Calculated properties

formula; symmetry; case; theory; remark; result
quartz (SiO2); P3221; complex formed by a Si vacancy and an O vacancy, minimum-energy configuration at every charge state; HSE06; "depends on the cell's size; not checked against measurements"; "relaxation volume in charge state 0 -38.5 Å³; strain derivative of the formation energy in charge state 0 under tensile biaxial strain in the (001) plane -68 meV/%; minimum ∂E_form/∂ε over orientations, uniaxial tension along [100] with lateral relaxation, charge state 0 -132 meV/%; rate of change of the formation energy with uniaxial-stress tensile strain along [100], q = 0, highest value over orientations 100 meV/%"
hydroxylated monoclinic HfO2 (001) facet with 7.6 μ-OH groups per nm²; -; "C atom (in C5H7O2; bonded to O and 2 C; one of 2 alike) of reacted acetylacetone (enol) (split into C5H7O2 (on Hf) and H (on O)), adsorption density 0.95 nm⁻²"; PBEsol ΔSCF on r²SCAN+rVV10 geometries; "not checked against measurements; other products may be lower"; ΔE_B C 1s vs. gas-phase Hacac C bonded to O and 2 C (C–O 1.25 Å, C–C 1.43–1.50 Å) -1.06 eV